Computed values

When a (110) slab of ZrRuSb [F-43m] (film thickness 6.6 Å) is calculated with DFT-LDA, the workfunction is 4.17 eV.